Simulation summary

tetragonal (P42/nmc) ZrO2 with Ca on 6.25% of the cation sites and Mo on 6.25% of the cation sites (stress-free, one quasi-random Zr28Ca2Mo2O64 cell) was studied in GGA-PBEsol (remark: not checked against measurements), where its calculated band gap (counting any defect levels) equals 2.23 eV.
Within r²SCAN with HSE06 band edges, a vanadium substitutional on aluminum in magnesium aluminate spinel (space group #227) (remark: such peaks were too low in GaN; this method missed its lab check on levels) is found to have an emission peak if radiative (electron capture at charge +1) of 2.99 eV.
The recoil ejection of N from the surface of bare VN(100) (kick along the outward normal to the N atom, which has 5 N-V bonds to the surface and lies 0.09 Å below the highest atom, 0.67 nm² cell at 0 K) was studied in r²SCAN, where its mean length of its N-V bonds to the surface (before the kick) equals 2.07 Å, its Bader charge of the kicked N (before the kick) equals -1.59 e and its mean Bader charge of the V bonded to it (before the kick) equals 1.62 e.
Boron in an interstitial position in rock salt lead selenide (space group #225) was studied in HSE06 + a hydrogenic model with r²SCAN's band mass (remark: a lower state may be missing; spin-orbit coupling matters here, and is left out; this method missed its lab check), where its transition level above valence band (+1/0) equals 0.72 eV and its transition level below conduction band (+1/0) equals 0.00 eV.
Within harmonic transition-state theory on RPBE//rev-vdW-DF2, the reaction MoH2(cyclo[CCHCHCHCH])(Cp)* → MoH2(Cp)* + cyclo[CCHCHCHCH]* on Mo/Si-terminated tetragonal MoSi2(110) (remark: an adsorbate's ring lies on the surface, and has nearly left its metal) is found to have a log10 of the forward rate constant in s⁻¹ (200 °C) of -2.4, a log10 of the forward rate constant in s⁻¹ (300 °C) of 0.4 and a log10 of the forward rate constant in s⁻¹ (400 °C) of 2.4.
H₃PO₄-mediated hydrolytic scission of the Si–O bond in aqueous SiF₃-OGa(OH)₂(H₂O) (a molecular model of gallium silicate) (plus 3 explicit H2O, etchant conc. 1 M, proceeding associatively) was studied in PBE0-D3(BJ)/SMD//B3LYP-D4 (remark: this method missed its lab check; the vibrations don't confirm a saddle; includes the metal's uptake of water; the metal may hold too few waters; forms with a further bridge, which can be much lower, were left out), where its Gibbs energy of the third transition state relative to the separated reactants (Si-O breaks and H transfer, 25 °C) equals 17.8 kJ/mol.
Within rev-vdW-DF2//r²SCAN+rVV10, the etch step CF3I(g) → CF2 (near the surface, with no covalent bond to it) + F (on 1 Si) + I (on 1 C and 1 Si) (CF3I breaking its C-I bond) on 4H-SiC(112̄0), bare (cell area 1.07 nm²) (remark: not checked against measurements) is found to have an activation barrier (from the adsorbed state) of 0.29 eV, a transition-state energy (relative to the separated reactants) of -0.71 eV and a reverse barrier of 0.78 eV.
Within r²SCAN ΔSCF, Hf on Al's site next to Mg on Al's site in wurtzite AlN (space group P63mc) (charge 0, atom: Hf with 5 N at 1.98 to 2.92 Å, part of the defect) (remark: such values missed their lab check, which had only other elements; the frozen core may make Hf's shifts 10 to 20% too large) is found to have a core-level Hf 4f binding-energy shift (relative to Hf on Al's site at charge +1) of -0.65 eV, an initial-state part of the Hf 4f shift (relative to Hf on Al's site at charge +1) of -0.65 eV and a final-state (screening) part of the Hf 4f shift (relative to Hf on Al's site at charge +1) of 0.00 eV.
Bismuth diffusion via vacancies in purple plague (space group #225) (substituting for Al, as a complex with a vacant Al site) was studied in optB86b-vdW on r²SCAN geometries (remark: not checked against measurements), where its solute-vacancy binding energy (positive if they attract) equals 0.66 eV.
An In atom (bonded to 7 O; 3.92 Å from the defect) at interstitial H (charge -1; as a hydroxyl; nearest metals In at 2.4 Å, Zn at 2.4 Å, In at 2.5 Å, Ga at 2.6 Å and In at 3.1 Å) in amorphous In-Ga-Zn oxide (In:Ga:Zn = 3:2:1) was studied in r²SCAN (remark: not checked against measurements; a learned potential made the glass; metals trap two of the electrons, and in HSE06 such forms are almost never as stable as charge +1; without the cell's charged background, about 0.2 eV higher per unit of positive charge; with the core hole its sign may differ), where its initial-state In 1s binding-energy shift (relative to its element's mean in the defect-free film) equals 0.30 eV and its initial-state In 1s binding-energy shift (relative to the same atom without the defect) equals 0.02 eV.
Within DD-r²SCAN, Ag on Zr's site in monoclinic ZrO2 (space group P21/c) (net spin 1 μB at charge 0 and 0 μB at charge -1) (remark: one charge is never the lowest (negative U); the same atoms are lower as another defect) is found to have a mass-weighted displacement ΔQ between the charge states (0/-1) of 2.77 amu^½ Å and a largest displacement of an atom between the charge states (0/-1) of 0.18 Å.
Within r²SCAN+rVV10, the reaction Si-H* + Sn(NMe2)4 → Si-Sn(NMe2)3* + HNMe2 (ligand exchange on a hydrogen-ended surface) on dimerized Si₀.₅Ge₀.₅(100)-2×1 with one H adsorbed at each end of every dimer (surface supercell of 1.22 nm²) (remark: not checked against measurements; includes a rearrangement after desorption; one random arrangement of the alloy; the saddle may be that of another motion) is found to have an overall barrier (largest rise from any state to a later one, desorption included) of 0.49 eV.
a single F atom on freestanding graphene with one C monovacancy was studied in HSE06-D3(BJ) on r²SCAN+rVV10 geometries (remark: barely checked against measurements), where its energy relative to an adatom on the pristine sheet (at its deepest site) equals -3.09 eV.
Within rev-vdW-DF2//r²SCAN+rVV10, the reaction O(surface) + 2 HF(g) → 2 F(surface) + H2O(g) on fluorinated hexagonal La₂O₃(0001) model with F, restructured, after 2.5 O per nm² were each replaced by 2 F (cell area 1.20 nm²) (remark: not checked against measurements; a rebuilt layer, which a real surface needn't reach) is found to have a mean reaction energy (from zero up to this coverage) of -2.05 eV and a mean reaction energy (from 1.7 per nm² up to this coverage) of -2.41 eV.
Within HSE, Pt on Al's site in alpha-Al2O3 (space group R-3c) (net spin 1 μB at charge -2 and 0 μB at charge -3) (remark: one charge is never the lowest (negative U)) is found to have a mass-weighted displacement ΔQ between the charge states (-2/-3) of 4.52 amu^½ Å and a largest displacement of an atom between the charge states (-2/-3) of 0.29 Å.
Within HSE06 on r²SCAN geometries, an O atom (bonded to 2 In and 2 Zn; 2.62 Å from the defect) at interstitial H (charge +1; as a hydroxyl; nearest metals In at 2.6 Å, Ga at 2.6 Å, In at 2.7 Å, In at 3.1 Å and In at 3.2 Å) in amorphous phase of In-Ga-Zn-O with 2:1:3 cation stoichiometry (remark: such values missed their lab check; a learned potential made the glass; includes a lasting rearrangement of the glass) is found to have a quadrupole coupling C_Q of ¹⁷O of 2.95 MHz.
The band of the O-H stretch of OH bonded to Hf and In (mixed with the O-H stretch of OH bonded to Hf; one mode per cell) at the reacting site after the step Hf-O-H* + InMe3 → Hf-O-InMe2* + CH4 (earlier: HfCl4 binds at O-H and loses Cl as HCl, then H2O replaces the grafted group's Cl with OH, releasing HCl (three times)) on alpha-cristobalite SiO₂ (101) surface carrying 4.9 × 10¹⁴ single silanols/cm² (simulation cell of 1.6 nm²) was studied in rev-vdW-DF2 (remark: the product may have lower forms), where its mean length of the stretching bonds equals 0.969 Å.
F migration (inward) at PtSi(011) (Si termination) (a, b, c labelled so that b < a < c, most weakly bound adatom of the F layer at 10.1 atoms per square nanometre (8 per cell), all other adatoms left adsorbed, from the lowest-energy site on the surface to the lowest-energy site no deeper than 2.37 Å) was studied in r²SCAN+rVV10 + harmonic transition-state theory on rescaled rev-vdW-DF2 geometries and vibrations (remark: not checked against measurements; the layer reconstructs the surface, and other reconstructions may be lower; metastable, as a structure with a displaced host atom lies lower; the saddle leads to a state with a displaced host atom; the saddle leads to a state with another adatom moved), where its log10 of the rate constant in s⁻¹ (200 °C) equals -22.5, its log10 of the rate constant in s⁻¹ (300 °C) equals -16.4 and its log10 of the rate constant in s⁻¹ (400 °C) equals -12.1.
Within r²SCAN+rVV10, a free-standing (001) slab of polar orthorhombic (Pca21) Hf₀.₅Zr₀.₅O₂ with 6 cation layers (polar axis c, Hf and Zr in alternating planes, 1×2 cell, with 2 OH⁻ on the positive face and 2 H⁺ on the negative face, doped with 2 Sm for Hf and 1 O vacancy per 53 Å² cell, dopants in the outermost cation layer at the negative face) (remark: not checked against measurements; includes a lasting rearrangement of the host; sensitive to the arrangement of H; the k-mesh can miss a band edge; 4f levels left out) is found to have an ionisation energy (polarization's positive face) of 6.78 eV, an ionisation energy (polarization's negative face) of 6.54 eV, an electron affinity (polarization's positive face) of 2.64 eV, an electron affinity (polarization's negative face) of 2.40 eV and a calculated band gap (counting any surface states) of 4.14 eV.
Within rev-vdW-DF2, the reaction RhCl(CO)2* + H* → Rh(CO)2* + HCl* on Si-terminated MnP-type RhSi(011) (axes b < a < c) precovered with 12.6 H per nm² (A = 1.58 nm²) (remark: this method missed its lab check on clean surfaces' barriers; the layer rearranges into a higher form than its reference, and a lower one may exist; it may split as it lands) is found to have an activation barrier from the separately adsorbed reactants of 1.32 eV.
Within harmonic transition-state theory on rev-vdW-DF2, the elementary reaction SiH₃N(CH₃)₂* → SiH₂N(CH₃)₂* + H* on the Si-terminated (111) surface of C54-phase TiSi₂ at a preadsorbed Br coverage of 8.8 nm⁻² (A = 1.36 nm²) (remark: this method missed its lab check on clean surfaces' barriers; the surface itself rearranges; an adsorbed state may be short-lived; it may split as it lands; the layer has a lower arrangement that the search missed; the search may have missed a lower arrangement of the layer; may include a further rebuilding of the surface; the layer is metastable; may be too fast, as any rise to the separated fragments isn't counted) is found to have a log10 of the forward rate constant in s⁻¹ (200 °C) of -2.8, a log10 of the forward rate constant in s⁻¹ (300 °C) of -0.3 and a log10 of the forward rate constant in s⁻¹ (400 °C) of 1.5.
Within PBEsol + harmonic transition-state theory on rescaled r²SCAN geometries and vibrations, interstitial argon (Arᵢ) diffusion in iridium (space group #225) (argon pressure of 1 bar, dilute limit assumed, ignoring compound formation) (remark: not checked against measurements; the small cell strains the interstitial, raising its energy; the small cell strains the saddle, raising its energy) is found to have a log10 of the permeability in atoms/(m s) (100 °C) of -207.6, a log10 of the permeability in atoms/(m s) (400 °C) of -108.2 and a log10 of the permeability in atoms/(m s) (800 °C) of -62.0.
Within r²SCAN+rVV10//rev-vdW-DF2, Al(CH3)Cp adsorbed on Al/Cu-terminated η2-CuAl(001) (axes b < c < a) (remark: the same calculation in rev-vdW-DF2 missed its lab check) is found to have a formation energy (against Al(s), CH4(g) and H2(g)) of 6.34 eV.
The band of the antisymmetric Ge-H stretch of GeH2 bonded to two Ge (mixed with the Ge-H stretch of GeH2 bonded to Ge; one mode per cell) at the reacting site after the step Ge2H6(g) → Ge2H5* + H* (at the two atoms of one dimer (bare Ge and bare Ge)) on adsorbate-free Si(001)-(2x1) (simulation cell of 2.4 nm²) was studied in r²SCAN+rVV10 (remark: not checked against measurements; the product may have lower forms), where its infrared intensity (per cell, field normal to the surface) equals 0.5 km/mol.